First-principles data

Compound, Case, Method, Remark, "Adsorption energy of the intact molecule, negative when bound [eV]"
amorphous HfO2 with 6.7 OH per nm², "bis(ethylcyclopentadienyl)ruthenium adsorbed on a full inhibitor layer of aniline (bound by aniline + OH* → C6H6N* + H2O; 4.2 per nm²), 1.19 nm² cell", optB88-vdW//r²SCAN+rVV10, not checked against measurements; one patch of a glass that a learned potential made, -1.01
amorphous Al2O3 surface bearing 7.2 OH groups per nm², "tetrakis(dimethylamido)hafnium adsorbed on a full inhibitor layer of acetylacetone (enol) (bound by Hacac + OH* → C5H7O2* + H2O; 3.6 per nm²), less one molecule per cell,, 1.11 nm² cell", HSE06-D3(BJ)//r²SCAN+rVV10, not checked against measurements; one patch of a glass that a learned potential made; the slab has a lower form, -0.78
β-Si3N4(0001) with 6.0 OH and 6.0 NH per nm², "methoxo(methyl)bis(methylcyclopentadienyl)hafnium adsorbed, 1.50 nm² cell", optB88-vdW//r²SCAN+rVV10, not checked against measurements; the slab has a lower form, -1.27
amorphous SiO2 with 4.1 OH per nm², "tetrakis(dimethylamido)hafnium adsorbed on a full inhibitor layer of butanoic acid (bound by nPrCOOH + OH* → C4H7O2* + H2O; 3.4 per nm²), less one molecule per cell,, 1.45 nm² cell", ωB97M-V//r²SCAN+rVV10, not checked against measurements; one patch of a glass that a learned potential made; the slab has a lower form, -1.09
Ru(0001) slab carrying a complete H adlayer in the fcc hollows, "aniline adsorbed, 1.01 nm² cell", r²SCAN+rVV10, not checked against measurements, -0.82
bare Mo(110), "tricarbonyl(cycloheptatriene)molybdenum adsorbed on a full inhibitor layer of 3-hexyne (bound by hexyne → C6H9* + ½ H2; 3.3 per nm²), 1.54 nm² cell", rev-vdW-DF2//r²SCAN+rVV10, not checked against measurements, -0.58
bare W(110), "phenol adsorbed, 1.13 nm² cell", RPBE//r²SCAN+rVV10, not checked against measurements, -0.88
TiN(100) (clean surface), "dicarbonyl(methylcyclopentadienyl)(nitrosyl)molybdenum adsorbed, 1.16 nm² cell", optB88-vdW//r²SCAN+rVV10, not checked against measurements, -2.58
Cu2O(100) with 5.6 bridging OH per 100 Å² (model for the native oxide on copper), "bis(ethylcyclopentadienyl)ruthenium adsorbed on a full inhibitor layer of acetylacetone (enol) (bound by Hacac + OH* → C5H7O2* + H2O; 2.8 per nm²), 1.43 nm² cell", r²SCAN+rVV10, not checked against measurements, -0.64